At the r2SCAN+rVV10 level, a wurtzite AlN(0001) capacitor with short-circuited Pt(111) electrodes (8 cation planes thick, fcc Pt strained to fit the film, abrupt single-domain model, with 1/3 N removed and 1/3 O added for each outermost cation at its top interface, polarized away from the top interface, planes counted from the interface that the polarization points away from) (remark: not checked against measurements; an electrode reconstructed) shows a density of states at the Fermi level in cation plane 1 of 0.0048 per eV per cation, a density of states at the Fermi level in cation plane 2 of 0.00098 per eV per cation, a density of states at the Fermi level in cation plane 3 of 0.00010 per eV per cation, a density of states at the Fermi level in cation plane 4 of 2.9e-05 per eV per cation, a density of states at the Fermi level in cation plane 5 of 0.00011 per eV per cation and a density of states at the Fermi level in cation plane 6 of 0.00057 per eV per cation.

According to r2SCAN+rVV10, ferroelectric t-PbZr0.5Ti0.5O3(001) (P4mm) between (001)-oriented chromium plates with no voltage across them (16 cation planes thick, ending in (Zr,Ti)O2 below and PbO above, ordered alloy, bcc Cr strained to fit the film, abrupt single-domain model, polarized toward the top interface, planes counted from the interface that the polarization points away from) (remark: not checked against measurements) has a density of states at the Fermi level in cation plane 1 of 0.12 per eV per cation, a density of states at the Fermi level in cation plane 2 of 0.0032 per eV per cation, a density of states at the Fermi level in cation plane 3 of 0.0045 per eV per cation, a density of states at the Fermi level in cation plane 4 of 8.4e-05 per eV per cation, a density of states at the Fermi level in cation plane 5 of 0.00019 per eV per cation and a density of states at the Fermi level in cation plane 6 of 5.1e-06 per eV per cation.

According to r2SCAN+rVV10, a shorted capacitor of wurtzite Al0.67Sc0.33N (0001) between Ti-ended TiN(111) electrodes (8 cation planes thick, ordered alloy with zigzag chains of the rarer cation, rock-salt TiN strained to fit the film, abrupt single-domain model, with Ru in place of the metal of the electrode's first plane at its top interface, polarized toward the top interface, planes counted from the interface that the polarization points away from) (remark: not checked against measurements; the electrode is strained by up to 5.6%) has a density of states at the Fermi level in cation plane 1 of 0.091 per eV per cation, a density of states at the Fermi level in cation plane 2 of 0.011 per eV per cation, a density of states at the Fermi level in cation plane 3 of 0.0013 per eV per cation, a density of states at the Fermi level in cation plane 4 of 0.00014 per eV per cation, a density of states at the Fermi level in cation plane 5 of 0.00011 per eV per cation and a density of states at the Fermi level in cation plane 6 of 0.00025 per eV per cation.

According to r2SCAN+rVV10, a wurtzite Al0.67Sc0.33N(0001) capacitor with short-circuited Pt(111) electrodes (8 cation planes thick, ordered alloy with zigzag chains of the rarer cation, fcc Pt strained to fit the film, abrupt single-domain model, polarized from bottom to top, with one added H atom in the layer of cation plane 3 from the bottom, one per 55 Å², neutral cell, planes counted from the interface that the polarization points away from) (remark: not checked against measurements) has a density of states at the Fermi level in cation plane 1 of 0.020 per eV per cation, a density of states at the Fermi level in cation plane 2 of 0.0048 per eV per cation, a density of states at the Fermi level in cation plane 3 of 0.00035 per eV per cation, a density of states at the Fermi level in cation plane 4 of 7.7e-05 per eV per cation, a density of states at the Fermi level in cation plane 5 of 0.00027 per eV per cation and a density of states at the Fermi level in cation plane 6 of 0.00062 per eV per cation.

According to r2SCAN+rVV10, WZ AlN(0001) between (0001)-oriented ruthenium plates with no voltage across them (8 cation planes thick, hcp Ru strained to fit the film, abrupt single-domain model, with 1/3 H added for each outermost cation at its top interface, polarized toward the top interface, planes counted from the interface that the polarization points away from) (remark: not checked against measurements) has a density of states at the Fermi level in cation plane 1 of 0.0066 per eV per cation, a density of states at the Fermi level in cation plane 2 of 0.00058 per eV per cation, a density of states at the Fermi level in cation plane 3 of 5.9e-05 per eV per cation, a density of states at the Fermi level in cation plane 4 of 1.7e-05 per eV per cation, a density of states at the Fermi level in cation plane 5 of 3.8e-05 per eV per cation and a density of states at the Fermi level in cation plane 6 of 0.00059 per eV per cation.

At the r2SCAN+rVV10 level, a wurtzite Ga0.67Sc0.33N(0001) capacitor with short-circuited Ir(111) electrodes (8 cation planes thick, ordered alloy with zigzag chains of the rarer cation, fcc Ir strained to fit the film, abrupt single-domain model, planes counted from the interface that the polarization points away from) (remark: not checked against measurements) shows a density of states at the Fermi level in cation plane 1 of 0.056 per eV per cation, a density of states at the Fermi level in cation plane 2 of 0.0049 per eV per cation, a density of states at the Fermi level in cation plane 3 of 0.00069 per eV per cation, a density of states at the Fermi level in cation plane 4 of 0.00013 per eV per cation, a density of states at the Fermi level in cation plane 5 of 0.00032 per eV per cation and a density of states at the Fermi level in cation plane 6 of 0.0021 per eV per cation.

At the r2SCAN+rVV10 level, a ferroelectric Pca2_1 Hf0.5Zr0.5O2(001) film sandwiched between Ti-terminated TiN(111) electrodes under short-circuit conditions (8 cation planes thick, ordered alloy, rock-salt TiN strained to fit the film, abrupt single-domain model, polarization counted from cubic fluorite, polarized from bottom to top, with one O vacancy between cation planes 5 and 6 from the bottom, on a site that is threefold in the bulk, one per 79 Å², neutral cell, planes counted from the interface that the polarization points away from) (remark: not checked against measurements; the film became distorted at an interface) shows a density of states at the Fermi level in cation plane 1 of 0.23 per eV per cation, a density of states at the Fermi level in cation plane 2 of 0.014 per eV per cation, a density of states at the Fermi level in cation plane 3 of 0.0020 per eV per cation, a density of states at the Fermi level in cation plane 4 of 0.00065 per eV per cation, a density of states at the Fermi level in cation plane 5 of 0.0025 per eV per cation and a density of states at the Fermi level in cation plane 6 of 0.016 per eV per cation.

According to r2SCAN+rVV10, a shorted metal-ferroelectric-metal structure of Pca2_1 ZrO2(111) with Ru(0001) as top and bottom electrodes (6 cation planes thick, hcp Ru strained to fit the film, abrupt single-domain model, polarization counted from cubic fluorite, polarized from bottom to top, with one O vacancy just above cation plane 4 from the bottom (by its place in the cubic fluorite), on a site that is threefold in the bulk, one per 46 Å², neutral cell, planes counted from the interface that the polarization points away from) (remark: not checked against measurements) has a density of states at the Fermi level in cation plane 1 of 0.090 per eV per cation, a density of states at the Fermi level in cation plane 2 of 0.0061 per eV per cation, a density of states at the Fermi level in cation plane 3 of 0.018 per eV per cation, a density of states at the Fermi level in cation plane 4 of 0.32 per eV per cation, a density of states at the Fermi level in cation plane 5 of 0.11 per eV per cation and a density of states at the Fermi level in cation plane 6 of 0.13 per eV per cation.